First-principles data

rev-vdW-DF2//r2SCAN+rVV10 predicts that the reaction HfCl4 → HfCl3* + Cl* at a full inhibitor layer of methanesulfonic acid (bound by MeSO3H → CH3SO3* + ½ H2; 5.7 per nm²) on bare Ru(0001) (1.57 nm² cell) (remark: not checked against measurements; a product has no bond to the surface, and might desorb; includes a rearrangement of the surface; the inhibitors move aside, over an unknown barrier) has a ΔEr for forming the adsorbed products from the non-interacting reactants of -0.84 eV.